Simulation summary

Compound & Space group & Case & experiment & Theory & Result \\
\hline
In$_2$AlN$_3$ & Cmc2$_1$ & - & - & the study of doping limits (r2SCAN, against HSE06's band edges) & p-type Fermi level limit above E$_v$ 0.05 eV; n-type pinning energy below the CBM -1.95 eV; lower of the n-type and p-type doping limits -1.95 eV \\
ZrSnO$_3$ & Amm2 & - & - & r2SCAN+rVV10 & ΔH$_f$ -2.67 eV per atom \\
Zr$_2$TcIn & P4/mmm & - & - & r2SCAN meta-GGA & volume per atom 19.9 Å3/atom \\
K$_3$BiTe$_3$ & P2$_1$3 & - & - & r2SCAN+rVV10 & shear modulus μ 8 GPa; Young's modulus (Y) 19 GPa \\
AcTe & Fm-3m & (100) surface & - & r2SCAN+rVV10 & work function φ 2.60 eV \\
Cu$_2$MgGeTe$_4$ & I-42m & - & - & the study of doping limits (r2SCAN+rVV10, against HSE06's band edges) & n-type pinning energy below the CBM 0.49 eV; p-type Fermi level limit above E$_v$ -0.07 eV \\
MoS$_2$ & P6$_3$/mmc & - & density = 4.96 g/cm³, cohesive energy = 5.13 eV per atom (heats of formation) & r2SCAN meta-GGA & ρ$_{calc}$ 4.66 g/cm³; energy above the lowest-energy combination of other phases -259 meV/atom; E$_{coh}$ 4.82 eV per atom \\
LaBiO$_4$ & C2/c & - & - & HSE06 hybrid DFT & magnetic moment 0.00 μ_B/atom \\